α-cristobalite SiO2(101) with 4.9 single silanols per nm², adsorbed product of the step O-Zr(NMe2)3* + H → O-Zr(NMe2)2(NMeCH2)* + H2 (earlier: Zr(NMe2)4 binds at O-H and loses NMe2 as HNMe2), coverage 0.61 per nm² by r²SCAN on r²SCAN+rVV10 geometries (remark: the product may have lower forms) => vacuum level (VL) shift due to the adsorbate, referenced to the adsorbate-free surface -0.38 eV